DFT results

A neutral Ge vacancy (site 2 of 3) in SnGeTe2 in C2 (36-atom cell, from the pure elements) was studied in DFT (PBEsol) (remark: doubtful), where its defect formation energy equals 0.1 eV.
SnGe₃Si₃C in Pm, #6 was studied in DFT (r2SCAN), where its energy of formation equals 0.3 eV per atom.